{"compound": "CsHgSb", "space_group": "P63/mmc", "method": "revPBE", "average volume per atom [Å³ per atom]": 44.5}